Calculated properties

Crystal	Symmetry	Method	V/N [Å³ per atom]
cubic KBaYF6	F-43m, cubic	r²SCAN	23.4
monoclinic AgTeO3	P21/m, monoclinic	HSE06	14.0
tetragonal KMn2CuAs2	I41md, tetragonal	r²SCAN	20.3
trigonal K2Ba4S5	P-3m1, trigonal	r2SCAN+rVV10	32.3